Computed values

3-atom Mg cluster on the clean TiSi2 (C54) (001) surface, lowest heaped or upright form
functional: r2SCAN+rVV10
remark: the thin slab distorts; the surface is metastable, as it has a lower form
shortest intracluster Mg–Mg distance: 3.05 Å
nearest-neighbor distance to a surface Si atom: 2.68 Å
total Bader charge of the cluster: 1.82 e
Hirshfeld net spin population N↑ − N↓ of the cluster: 0.6 Bohr magnetons
adhesion energy relative to the free cluster frozen in its supported geometry (positive = bound): 2.86 eV